DFT results

DD-PBE0 on HSE06 geometries gives Os on Ga's site in zinc-blende GaAs [F-43m] (charge 0, spin 1/2, about C3v symmetry, nucleus: As with 1 Os at 2.38 Å and 3 Ga at 2.46 to 2.49 Å, 2.38 Å from the atom with the most spin, mean of 3 alike) (remark: sensitive to the k-mesh) a ⁷⁵As nuclear quadrupole coupling constant of -22.0 MHz and a spin density integrated over the atom's Voronoi cell of 0.024 electrons.